First-principles data

bcc V(110)/fcc Cu(111) interface, listed bottom to top, common cell with 5:6 surface unit cells, peak strain 1.9%, successive crystals' close-packed directions rotated 19° | LDA + Landauer transport (remark: the same calculation in r2SCAN missed its lab check; an idealized interface; its magnetic state is unsure) | spin-up specific resistance 1.65 fΩ m² | spin-down RA product 1.65 fΩ m²
Co substituting for Al at the (101)[010] symmetric tilt grain boundary in θ-CuAl2, 4.34 solute atoms per nm² | PBEsol + Landauer transport (remark: the same calculation in r2SCAN missed its lab check on pure metals' clean boundaries; a lower structure of the clean boundary exists; what a magnetic solute adds depends strongly on the functional; the functionals differ on the solute's moment; may not be converged; its magnetic state is unsure) | spin-up specific resistance 1.81 fΩ m² | spin-down RA product 1.81 fΩ m²
substitutional Ti on the Ni site at the Σ5(310)[001] symmetric tilt grain boundary of CsCl-type NiAl, with 1.29 solute atoms per square nanometre | r2SCAN + Landauer transport (remark: this method missed its lab check on pure metals' clean boundaries; what a magnetic solute adds depends strongly on the functional; the functionals differ on the solute's moment; may not be converged) | spin-up specific resistance 1.91 fΩ m² | spin-down RA product 1.78 fΩ m²
the Σ5 (210)[001] symmetric tilt grain boundary in fluorite CoSi2 | r2SCAN + Landauer transport (remark: this method missed its lab check on pure metals' clean boundaries; a lower structure may exist) | spin-up specific resistance 9.02 fΩ m² | spin-down RA product 9.60 fΩ m²
Σ3 (112)[1-10] symmetric tilt grain boundary of CsCl-structured RuAl with substitutional Mn on Al sites, with 4.59 solute atoms per square nanometre | PBEsol + Landauer transport (remark: the same calculation in r2SCAN missed its lab check on pure metals' clean boundaries; what a magnetic solute adds depends strongly on the functional; may not be converged) | spin-up specific resistance 2.71 fΩ m² | spin-down RA product 1.85 fΩ m²
Mo at the symmetric Σ11 (113)[1-10] tilt GB in face-centered cubic Cu, Cu-site substitution, solute areal density 3.14 nm⁻² | PBEsol + Landauer transport (remark: the same calculation in r2SCAN missed its lab check on pure metals' clean boundaries; what a magnetic solute adds depends strongly on the functional; the functionals differ on the solute's moment; may not be converged; its magnetic state is unsure) | spin-up specific resistance 1.92 fΩ m² | spin-down RA product 1.92 fΩ m²
B20 CoSi(001) / about 10 Å of melt-quenched TiN / B20 CoSi(001) junction, best of 3 small samples by total energy, bottom/middle/top order, close-packed rows ∥ close-packed rows | LDA + Landauer transport (remark: the same calculation in r2SCAN missed its lab check on sharp joins of pure metals; a learned potential made the glass; the film is partly ordered; sensitive to the cell, as the crystal has few channels; its magnetic state is unsure) | spin-up specific resistance 112 fΩ m² | spin-down RA product 112 fΩ m²
Co impurity at the bcc W Σ9 (114)[1-10] symmetric tilt GB, W-site substitution, solute areal density 4.69 nm⁻² | PBEsol + Landauer transport (remark: the same calculation in r2SCAN missed its lab check on pure metals' clean boundaries; what a magnetic solute adds depends strongly on the functional; the functionals differ on the solute's moment; may not be converged; its magnetic state is unsure) | spin-up specific resistance 3.23 fΩ m² | spin-down RA product 3.23 fΩ m²
L12 Al3Sc(111) / about 10 Å of melt-quenched TiN / L12 Al3Sc(111) junction, most stable of 3 small samples, bottom-up order, parallel close-packed rows, the two leads twinned | LDA + Landauer transport (remark: the same calculation in r2SCAN missed its lab check on sharp joins of pure metals; a learned potential made the glass; the film has reacted with the leads; its magnetic state is unsure) | spin-up specific resistance 10.3 fΩ m² | spin-down RA product 10.3 fΩ m²
Mn at the Σ5 (210)[001] symmetric tilt grain boundary in fcc Ir, Ir-site substitution, solute areal density 6.05 nm⁻² | PBEsol + Landauer transport (remark: the same calculation in r2SCAN missed its lab check on pure metals' clean boundaries; what a magnetic solute adds depends strongly on the functional; may not be converged) | spin-up specific resistance 1.36 fΩ m² | spin-down RA product 1.58 fΩ m²
bcc Mo(110)/fcc Cu(111) interface with 28.4 O atoms/nm², listed bottom to top, common cell with 11:14 surface unit cells, peak strain 1.7%, successive crystals' close-packed directions rotated 4° | LDA + Landauer transport (remark: the same calculation in r2SCAN missed its lab check on sharp joins of pure metals; an idealized interface; its magnetic state is unsure) | spin-up specific resistance 8.84 fΩ m² | spin-down RA product 8.84 fΩ m²
the bcc Mo(110) / 28.5 O atoms per nm² / bcc Mo(110) junction, listed from the bottom up, close-packed rows parallel | r2SCAN + Landauer transport (remark: this method missed its lab check on sharp joins of pure metals; an idealized interface; a lower structure may exist) | spin-up specific resistance 26.9 fΩ m² | spin-down RA product 26.9 fΩ m²
the bcc Mo(110) / 29 O atoms per nm² / hcp Ru(0001) junction, listed from the bottom up, matched at 14:15 surface cells, strained by up to 1.4%, each crystal's close-packed rows turned from the last one's by 11° | LDA + Landauer transport (remark: the same calculation in r2SCAN missed its lab check on sharp joins of pure metals; an idealized interface; its magnetic state is unsure; a lower structure may exist) | spin-up specific resistance 12.6 fΩ m² | spin-down RA product 12.6 fΩ m²
CsCl-type NiAl(110) / about 10 Å of melt-quenched Ti2ON / CsCl-type NiAl(110) junction, best of 3 small samples by total energy, bottom/middle/top order, close-packed rows ∥ close-packed rows | PBEsol + Landauer transport (remark: the same calculation in r2SCAN missed its lab check on sharp joins of pure metals; a learned potential made the glass; its magnetic state is unsure) | spin-up specific resistance 7.96 fΩ m² | spin-down RA product 7.96 fΩ m²
Co in fcc Rh (at the Σ7 (321)[-111] STGB), Rh-site substitution, solute areal density 3.7 nm⁻² | PBEsol + Landauer transport (remark: the same calculation in r2SCAN missed its lab check on pure metals' clean boundaries; what a magnetic solute adds depends strongly on the functional; may not be converged) | spin-up specific resistance 0.894 fΩ m² | spin-down RA product 1.02 fΩ m²
the bcc Mo(110) / about 7 Å of melt-quenched MoO2 / fcc Cu(111) junction, the lowest in energy of 3 small samples, listed from the bottom up, matched at 11:14 surface cells, strained by up to 1.7%, each crystal's close-packed rows turned from the last one's by 4° | r2SCAN + Landauer transport (remark: this method missed its lab check on sharp joins of pure metals; a learned potential made the glass; the film has reacted with the leads) | spin-up specific resistance 12.3 fΩ m² | spin-down RA product 20.9 fΩ m²